Simulation summary

At the r2SCAN+rVV10 level, a shorted capacitor of polar (Pca21) Hf0.5Zr0.5O2 (001) between Si-ended CoSi2(001) electrodes (8 cation planes thick, ordered alloy, fluorite-type CoSi2 strained to fit the film, abrupt single-domain model, polarization counted from cubic fluorite, with 1/2 O removed and 1/2 F added for each outermost cation at its top interface, polarized away from the top interface, at the interface that the polarization points away from) (remark: not checked against measurements; the electrode is strained by up to 5.1%) shows an areal density of contacts from the film's Zr to the electrode's Si of 3.8 per nm², a shortest length of contacts from the film's Zr to the electrode's Si of 3.02 Å, a mean length of contacts from the film's Zr to the electrode's Si of 3.02 Å, an areal density of contacts from the film's Hf to the electrode's Si of 7.6 per nm², a shortest length of contacts from the film's Hf to the electrode's Si of 3.07 Å and a mean length of contacts from the film's Hf to the electrode's Si of 3.19 Å.